tetragonal yttrium tantalum oxide YTaO4 (space group P-4m2) by r2SCAN (remark: doubtful) => CBM effective mass 0.75 m₀
monoclinic yttrium aluminum oxide YAlO3 (space group Cm) by RPBE => CBM effective mass 0.76 m₀
monoclinic GeSi2N4 (space group Cc) by GFN1-xTB (tight binding) => CBM effective mass 0.70 m₀
lead selenide PbSe, two-dimensional crystal, uniaxial ΔL/L0 = -1% along the in-plane direction orthogonal to a shortest lattice vector by rVV10 => CBM effective mass 0.12 m₀
Ga4TeSeS2, sheet by PBEsol => CBM effective mass 0.21 m₀
rhombohedral Li2ZrTeO6 (space group R3), -1.6% equibiaxial strain in (0001) by r2SCAN+D3(BJ)-ATM+SOC => CBM effective mass 0.80 m₀
trigonal ordered SnSe1.25S0.75 (space group P3m1) by PBE+D3(BJ) => CBM effective mass 0.30 m₀
rhombohedral Li2TaPO6 (space group R-3) by rSCAN => CBM effective mass 1.23 m₀
ScGaN2 (space group P3m1), +4.5% biaxial strain in the (11-20) plane, other dimensions held by LDA => CBM effective mass 0.20 m₀
trigonal yttrium aluminum nitride YAl7N8 (space group P3m1) by PBEsol (remark: doubtful) => CBM effective mass 1.05 m₀
orthorhombic Ga4P2AsSb (space group Amm2) by r2SCAN => CBM effective mass 0.08 m₀
monoclinic copper indium gallium oxide Cu4InGa3O8 (space group C2/m) by LDA => CBM effective mass 0.49 m₀
tetragonal rubidium cesium scandium fluoride Rb2CsScF6 (space group I4/m), +2.4% equibiaxial strain in (110) by LDA => CBM effective mass 0.49 m₀
Nb2O5 (space group P2/m), -2% uniaxial strain along [010] by PBE => CBM effective mass 0.75 m₀; vs experiment: Nb2O5 (α): electron mass = 4 m_e (oxygen-deficient, n-type, Seebeck effect)
orthorhombic Ga2SiO5 (space group Pnnm), -0.5% equibiaxial strain in (010) by PBE => CBM effective mass 0.35 m₀
RbLaAu4O8 (space group I-4), -3.6% biaxial strain in the (001) plane, other dimensions held by PBEsol (remark: doubtful: the k-points may have missed a band edge, or a crossing of bands) => CBM effective mass 1.14 m₀
W4Se5Te3 (space group Pm) by PBEsol (remark: doubtful) => CBM effective mass 0.54 m₀
beta-GaN by LDA => CBM effective mass 0.15 m₀; vs experiment: electron mass = 0.15 m_e (zincblende, band edge)
monoclinic strontium hafnium tin oxide Sr2HfSnO6 (space group C2/m) by TPSS => CBM effective mass 0.38 m₀
trigonal Ga4Al4P7As (space group P3m1), +0.5% strain applied along the [0001] axis by PBE+D3 => CBM effective mass 0.32 m₀
Li2TaNbO6 (space group R3), +2% uniaxial strain along [0001] by PBE (remark: doubtful) => CBM effective mass 1.43 m₀
rhombohedral GaAlPSb (space group R3m) by PBE => CBM effective mass 0.14 m₀
orthorhombic copper tantalum oxide CuTaO3 (space group Cmcm) by PBE => CBM effective mass 1.14 m₀
Pb2ZrGeN4 (space group Cm) by GLLB-SC => CBM effective mass 0.58 m₀